First-principles data

| crystal | symmetry | functional | remark | bulk over shear modulus | longitudinal sound speed [km/s] | transverse sound speed [km/s] | mean sound speed [km/s] | Debye temperature [K] | minimum lattice thermal conductivity [W/(m K)] |
|---|---|---|---|---|---|---|---|---|---|
| PdSnSe$_4$ (palladium tin selenide) | C2/m, #12 | r2SCAN+rVV10 | - | 1.88 | 3.44 | 1.92 | 2.14 | 223 | 0.50 |
| MgRuAs (magnesium ruthenium arsenide) | Pnma, #62 | r²SCAN | metallic, and in good metals electrons carry most of the heat | 2.56 | 5.51 | 2.80 | 3.13 | 369 | 0.97 |